LiS3Sb (space group No. 161) was studied in PET-OMAD-S+D3(BJ) (machine-learned potential), where its lowest optical phonon at the zone centre (negative if imaginary) equals 101.8 cm⁻¹.